Calculated properties

* gas-phase reaction In(iPr)3 → In(iPr)2 + iPr: CCSD(T)//PBE0-D3(BJ) (remark: not checked against measurements) bond dissociation enthalpy at 298 K 221.6 kJ/mol
* the gas-phase reaction RuCpCl(CO)2 → RuCp(CO)2 + Cl: r2SCAN-D4//PBE0-D3(BJ) (remark: not checked against measurements) bond dissociation enthalpy at 298 K 323.4 kJ/mol
* gas-phase reaction BMe2F → BMeF + Me: ωB97M(2)//PBE0-D3(BJ) (remark: not checked against measurements) bond dissociation enthalpy at 298 K 447.2 kJ/mol
* the gas-phase reaction Rh(allyl)(CO)2 → Rh(CO)2 + allyl: r2SCAN-D4//PBE0-D3(BJ) (remark: not checked against measurements) bond dissociation enthalpy at 298 K 308.8 kJ/mol
* gas-phase reaction GaH2Me → GaHMe + H: ωB97M-V//PBE0-D3(BJ) (remark: not checked against measurements) bond dissociation enthalpy at 298 K 336.8 kJ/mol, Gibbs energy of reaction at 298 K and 1 bar 299 kJ/mol, Gibbs energy of reaction at 500 K and 1 bar 273 kJ/mol, Gibbs energy of reaction at 700 K and 1 bar 245 kJ/mol
* gas-phase reaction ZnH(OH) → ZnH + OH: ωB97M-V//PBE0-D3(BJ) (remark: not checked against measurements) bond dissociation enthalpy at 298 K 427.1 kJ/mol, Gibbs energy of reaction at 298 K and 1 bar 386 kJ/mol, Gibbs energy of reaction at 500 K and 1 bar 359 kJ/mol, Gibbs energy of reaction at 700 K and 1 bar 331 kJ/mol
* gas-phase reaction TeH(hmds) → TeH + hmds, hmds: bis(trimethylsilyl)amido: ωB97M(2)//PBE0-D3(BJ) (remark: not checked against measurements; spin-orbit coupling is treated only roughly) bond dissociation enthalpy at 298 K 237.6 kJ/mol
* gas-phase reaction AlMe2Et → AlMeEt + Me: PBE0-D3(BJ) (remark: not checked against measurements) bond dissociation enthalpy at 298 K 331.1 kJ/mol, reaction entropy at 298 K and 1 bar 137 J/(mol K)
* gas-phase reaction TaCl4(NHMe) → TaCl4 + NHMe: CCSD(T)//PBE0-D3(BJ) (remark: not checked against measurements) bond dissociation enthalpy at 298 K 336.1 kJ/mol
* the gas-phase reaction MoBr4 → MoBr3 + Br: ωB97M-V//PBE0-D3(BJ) bond dissociation enthalpy at 298 K 254.9 kJ/mol, Gibbs energy of reaction at 298 K and 1 bar 213 kJ/mol, Gibbs energy of reaction at 500 K and 1 bar 182 kJ/mol, Gibbs energy of reaction at 700 K and 1 bar 152 kJ/mol
* gas-phase reaction BiH2(OEt) → BiH2 + OEt: ωB97M-V//PBE0-D3(BJ) (remark: not checked against measurements) bond dissociation enthalpy at 298 K 223.6 kJ/mol, Gibbs energy of reaction at 298 K and 1 bar 171 kJ/mol, Gibbs energy of reaction at 500 K and 1 bar 135 kJ/mol, Gibbs energy of reaction at 700 K and 1 bar 100 kJ/mol
* gas-phase reaction VO(NEt2)3 → VO(NEt2)2 + NEt2: PBE0-D3(BJ) (remark: not checked against measurements) bond dissociation enthalpy at 298 K 270.0 kJ/mol, reaction entropy at 298 K and 1 bar 218 J/(mol K)